Simulation summary

NH2/NH3-terminated AlN(0001) (3:1, one ligand on every top Al) after HCl adsorption at 6.0 nm⁻², 1.00 nm² cell by r2SCAN+rVV10 (remark: the polar slab has an unscreened field) → E_HOMO of the slab's top half (vs. vacuum level) -6.01 eV
bare Si0.5Ge0.5(100), with buckled dimers (p(2×2)), one impact of a neutral 35 eV Ar atom, incident along the normal, aimed at a point 0.1 Å from the highest Si atom, on a line that passes 0.10 Å from Si 0.9 Å below the top and 1.97 Å from Ge 3.1 Å below the top, slab at 0 K, depths below the host's highest atom, negative above it by r2SCAN molecular dynamics (remark: one trajectory, not a mean) → total kinetic energy of the slab atoms after 1 fs 0.00 eV, total kinetic energy of the slab atoms after 6 fs 0.00 eV, total kinetic energy of the slab atoms after 11 fs 0.00 eV, total kinetic energy of the slab atoms after 16.1 fs 0.03 eV, total kinetic energy of the slab atoms after 21.7 fs 2.61 eV, total kinetic energy of the slab atoms after 23 fs 6.41 eV